Q: What does r2SCAN meta-GGA give for trigonal In$_3$Ba$_9$O$_2$ (space group #164)?
A: The mass per unit volume is 5.13 g/cm3.

Q: What does r2SCAN meta-GGA give for Sc2CuGa3 (space group P3m1)?
A: The shortest Cu–Ga bond length is 2.48 Å, the closest Ga–Ga contact distance is 2.54 Å, the shortest Sc–Cu bond length is 2.73 Å and the shortest Sc–Ga bond length is 2.81 Å.

Task: estimate the r²SCAN+rVV10 result for CeSe2Br2 (space group C2/m, No. 12).
Answer: m$_e$* (DOS) 28 mₑ, electron effective density of states (Nc) at 300 K 3.8e+21 per cm³, energy separation to the next conduction band 0.06 eV, hole effective mass 3.1 mₑ, in-plane hole effective mass m*$_h$,∥ 6.0 mₑ and valence-band density-of-states effective mass 9.0 mₑ

Q: What does r2SCAN meta-GGA give for orthorhombic Fr$_2$CmO$_3$ (space group #36)?
A: The Cm-site μ$_{spin}$ magnitude (incl. SO coupling) is 5.30 Bohr magnetons and the net spin magnetic moment including spin–orbit interaction is 5.84 μB per formula unit.

Task: estimate the r²SCAN+rVV10 result for monoclinic TiH$_2$Te$_2$ (space group #12).
Answer: calculated energy gap 0.0 eV

Task: estimate the r²SCAN+U shifted to the HSE06 gap result for rhombohedral WMgF$_6$ (space group #148).
Answer: refractive index for 589 nm light polarised normal to the c axis 1.54 and refractive index n$_c$ at 589 nm 1.57

Task: estimate the r²SCAN+U result for orthorhombic Pa$_2$FeGeO$_8$ (space group #65).
Answer: m$_e$* (DOS) 9.5 mₑ, electron effective density of states (Nc) at 300 K 7.3e+20 per cm³, ΔE to next CB (same spin) 0.01 eV, valence-band density-of-states effective mass 20 mₑ, VB effective density of states at 300 K 2.2e+21 per cm³ and splitting between the top valence band and the next same-spin band 0.48 eV

Q: What does r2SCAN meta-GGA give for rhombohedral Ti$_3$AuS$_6$ (space group #148)?
A: The optical absorption per unit volume of a small spherical particle in water between 400 and 700 nm is 15 μm²/μm³ and the optical absorption per unit volume of a small spherical particle in water between 700 and 1350 nm is 6.6 μm²/μm³.

Task: estimate the r2SCAN meta-GGA result for rhombohedral Pt$_9$CaSr$_2$ (space group #166).
Answer: unscreened plasma energy of the conduction electrons 3.44 eV, unscreened plasma energy (minimum over polarisation directions) 2.37 eV, −ε$_1$/ε$_2$ at 633 nm 0.44, percentage of solar radiation absorbed by an opaque slab 36 %, visible light transmittance of a 10 nm film 23 % and bandwidth of hyperbolic dispersion 0.00 eV

Q: What does r²SCAN+rVV10 give for triclinic C$_{12}$H$_8$Br$_2$CoN$_4$ (space group #2)?
A: The electron occupation of the 1s subshell per hydrogen atom is 0.6, the centroid of the occupied H 1s PDOS (E$_{VBM}$ = 0) is -6.62 eV, the electron occupation of the 4p subshell per bromine atom is 5.6 and the centroid of the occupied Br 4p PDOS (E$_{VBM}$ = 0) is -2.02 eV.

Task: estimate the r2SCAN meta-GGA result for Zr2C (space group P42/mnm).
Answer: real part ε$_1$ of the complex permittivity for 633 nm light 4.3 and imaginary permittivity ε″ at 633 nm 11

Task: estimate the r2SCAN meta-GGA result for monoclinic Ti$_8$C$_3$N$_4$ (space group #12).
Answer: Fermi-level DOS projected onto Ti 3d orbitals (per eV per Ti atom) 0.42, Fermi-level DOS projected onto C 2p orbitals (per eV per C atom) 0.089 and Fermi-level DOS projected onto N 2p orbitals (per eV per N atom) 0.055

Task: estimate the r2SCAN meta-GGA result for tetragonal ordered NiGa$_{0.75}$Al$_{0.25}$ (space group #123).
Answer: real part ε$_1$ of the complex permittivity for 633 nm light 2.2 and imaginary permittivity ε″ at 633 nm 8.4

Q: What does r2SCAN meta-GGA give for tetragonal Cu$_2$Ca$_5$N$_4$ (space group #130)?
A: The average electron effective mass is 1.00 mₑ.

Q: What does r²SCAN shifted to the HSE06 gap give for orthorhombic ZrBa$_2$F$_8$ (space group #62)?
A: The lowest photon energy with direct absorption coefficient α$_{dir}$ ≥ 1 μm⁻¹ is 8.54 eV, the calculated onset energy in excess of the band gap E$_g$ is 0.07 eV, the lowest photon energy with direct absorption coefficient α$_{dir}$ ≥ 10 μm⁻¹ is 9.21 eV, the direct absorption coefficient at 589 nm is 0.00 per μm and the photovoltaic efficiency limit of a 0.5 μm film from direct optical transitions is 0.0 %.

Task: estimate the HSE06 hybrid DFT result for MnCl2 (space group P-3m1).
Answer: calculated energy gap 4.7 eV

Task: estimate the r2SCAN meta-GGA result for orthorhombic Ag$_3$MgSr$_2$ (space group #69).
Answer: visible light transmittance of a 10 nm film 44 %, bandwidth of hyperbolic dispersion 0.00 eV and average interband ε₂ between 800 and 2500 nm 18

Task: estimate the r2SCAN meta-GGA result for Nb2C (space group Pbcn).
Answer: electron occupation of the 4d subshell per niobium atom 4.0, occupied Nb 4d band center relative to the Fermi level -2.44 eV, electron occupation of the 2p subshell per carbon atom 3.2 and occupied C 2p band center relative to the Fermi level -3.97 eV

Task: estimate the r²SCAN+U result for tetragonal cobalt(II) sulfate (CoSO$_4$) (space group #82).
Answer: formation enthalpy -1.5 eV atom⁻¹
As measured, CoSO4 (orthorhombic) has a formation enthalpy of -868.2 kJ/mol, or -1.5 eV/atom (298 K).

Q: What does r2SCAN meta-GGA give for TaNbVMo (space group Imm2)?
A: The abs(m$_{spin}$) on V (SOC) is 0.54 Bohr magnetons and the net spin magnetic moment including spin–orbit interaction is 0.54 μB per formula unit.

Q: What does r²SCAN+rVV10 give for orthorhombic BiAgKRb (space group #38)?
A: The calculated smallest direct band-gap energy E$_g$,dir is 1.26 eV and the calculated E$_g$^SOC is 0.89 eV.

Q: What does r²SCAN+U+rVV10 give for rhombohedral chromium tribromide?
A: The B/G is 1.64, the v$_l$ is 2.91 km s⁻¹, the shear-wave speed c$_s$ is 1.69 km s⁻¹, the average speed of sound is 1.87 km s⁻¹, the Debye temperature (Θ$_D$) is 187 K and the minimum lattice thermal conductivity is 0.39 W/m·K.

Task: estimate the r²SCAN+rVV10 result for orthorhombic CsAgCmSe$_3$ (space group #63).
Answer: formation enthalpy -1.3 eV atom⁻¹

Q: What does r2SCAN meta-GGA give for hexagonal Zn$_4$AuY (space group #187)?
A: The incompressibility is 102 GPa.

Q: What does r2SCAN meta-GGA give for monoclinic BiLaSr$_2$O$_6$ (space group #14)?
A: The average QTAIM charge of Sr is 1.62 e, the average QTAIM charge of La is 2.11 e, the average QTAIM charge of Bi is 2.57 e and the average QTAIM charge of O is -1.32 e.

Task: estimate the r2SCAN meta-GGA result for Sc2AuGa (space group Fm-3m).
Answer: shortest Sc–Au bond length 2.92 Å and shortest Sc–Ga bond length 2.92 Å

Task: estimate the r²SCAN+rVV10 result for monoclinic C$_4$H$_8$CdO$_6$ (space group #14).
Answer: shear modulus G 12.3 GPa, Young's modulus 31.6 GPa, transverse contraction ratio 0.29, mass per unit volume 2.64 g/cm3, bulk modulus of elasticity 21.5 GPa and A$_U$ 1.3

Q: What does r²SCAN+rVV10 give for hexagonal PdLaSb (space group #186)?
A: The interband contribution to ε$_2$ at 3 eV is 12 and the interband contribution to ε$_2$ at 5 eV is 8.6.

Q: What does r2SCAN meta-GGA give for Y3Ni2Ge2 (space group Immm)?
A: The closest Ni–Ni contact distance is 2.28 Å, the shortest Ni–Ge bond length is 2.41 Å and the shortest Y–Ni bond length is 2.79 Å.

Task: estimate the HSE06 hybrid DFT result for orthorhombic BeCs$_2$H$_4$ (space group #62).
Answer: calculated smallest direct band-gap energy E$_g$,dir 5.39 eV and calculated E$_g$^SOC 5.37 eV

Task: estimate the r2SCAN meta-GGA result for hexagonal Al$_3$Ga$_2$Ba$_3$ (space group #194).
Answer: size of the Al NMR quadrupolar coupling C$_Q$ 3.16 MHz and highest pure quadrupole resonance frequency of aluminum 0.936 MHz

Task: estimate the r²SCAN+rVV10 result for monoclinic NpIn$_2$CdCl$_8$ (space group #10).
Answer: electron effective mass at 3° from the normal to the ab plane 15 mₑ